Computed values

PF3 (phosphorus trifluoride) (Ama2) ((100) plane strained biaxially by +0.75%) was studied in r2SCAN+D3(BJ), where its electron band mass equals 2.03 m0. Within rev-vdW-DF2, Au3Si (Pm-3m) is found to have a calculated bandgap of 0.00 eV. Within r2SCAN, Ni3AlSn2 (P4/mmm) (at 2.5 GPa) is found to have a density of electronic states g(E) within roughly 0.2 eV on either side of the Fermi level of 0.304 states/eV per atom. Within r2SCAN, CdZnTe2 (Pmn2_1) is found to have a mean atomic volume of 31.7 Å3/atom. Pb3S4 (Pbam) was studied in B3PW91, where its strong-absorption onset (α = 10 μm⁻¹) equals 2.122 eV, its reflectance (589 nm) equals 34.39 %, its RI at 589 nm equals 3.781, its optical constant k at λ = 589 nm equals 0.440, its RI at 193 nm equals 1.279 and its optical constant k at λ = 193 nm equals 2.274. Within r2SCAN, MnFe2Si (Pm-3m) (remark: not the ground state; doubtful) is found to have a density of electronic states g(E) within roughly 0.4 eV on either side of the Fermi level of 0.757 states/eV per atom and a DOS spin polarization near E_F of 84.33 %. GeI3F (Pnma) (under 4.5 GPa) was studied in r2SCAN+D3(BJ), where its a equals 8.415 Å, its lattice parameter b equals 10.62 Å, its c lattice constant equals 6.612 Å, its calculated density equals 5.307 g/cm³, its avg. NN distance r_NN equals 2.180 Å and its mean distance between the Ge site and its first-shell neighbors equals 1.744 Å. Within OFR2, InAl3N3Sb (Cm) (remark: doubtful: it includes the strain energy of another functional's geometry) is found to have a formation energy from the elements of -0.71 eV atom⁻¹. LiInGe (F-43m) (lattice fixed to that of LiInSn) was studied in LDA, where its density of electronic states g(E) within roughly 0.2 eV on either side of the Fermi level equals 0.111 states/eV per atom. Lu2SSe2 (Imm2) was studied in r2SCAN, where its energy relative to the Immm ordering equals -9.305 meV atom⁻¹. Within r2SCAN, B2 IrAl (Pm-3m) (under 12 GPa) is found to have a density of electronic states g(E) within roughly 0.2 eV on either side of the Fermi level of 0.217 states/eV per atom and a Fermi velocity averaged over the Fermi surface of 5.075 10⁵ m/s. HgMnTe2 (P3m1) was studied in PBEsol (remark: not the ground state), where its mean atomic volume equals 32.3 Å3/atom.